First-principles data

Q: What does r²SCAN give for Mn2Au3 (space group No. 12)?
A: The net moment is 0.00 μB/atom.